## F6 H1 Pd1 [C2/m, no. 12], +1.5% biaxial strain in the (001) plane
r2SCAN+D3(BJ) results
lattice constant c: 5.127 Å
calculated density: 3.893 g/cm³
mean distance to the closest neighbouring atom: 1.596 Å
min. Pd–1NN distance: 1.866 Å
longest center-to-vertex distance in the Pd coordination polyhedron: 1.939 Å
relative change in the (001) interplanar spacing: -0.456 %

## Cu3 Ge1 Te2 [P63/mmc, no. 194]
r2SCAN+rVV10 results
density of states within about 0.4 eV of the Fermi energy: 0.312 states/eV per atom

## Rh4CoSi2 [R-3m], spins up-up-down
HLE17 results
maximum site-projected spin moment: 1.937 μB

## lanthanum silver oxide La3AgO6 [P2/m, no. 10]
DFT (r2SCAN) results
formation enthalpy: -2.9 eV atom⁻¹

## molybdenum aluminum carbide Mo3Al2C [P4132, no. 213], -0.8% uniaxial strain along [111]
SG4 results
density of states within about 0.4 eV of the Fermi energy: 0.666 states/eV per atom

## KYO2 [R-3m]
DFT (PBEsol) results
atomic volume: 16 Å^3/atom

## platinum cobalt silicide Pt2CoSi [Fmmm, no. 69]
DFT (PBEsol) results
net magnetic moment μ: 0.2 μB per atom

## MgHgCdSe3 [P3m1]
PET-OMAD-S (machine-learned potential) results
formation enthalpy: -0.7 eV atom⁻¹